Calculated properties

Task: estimate the r²SCAN result for a K2H(0001) slab [P-3m1].
Answer: surface energy 0.26 J/m²

Task: estimate the r2SCAN+rVV10 result for an ordered AgInTe0.5Se1.5(11-1) slab [C2].
Answer: surface energy 0.43 J/m²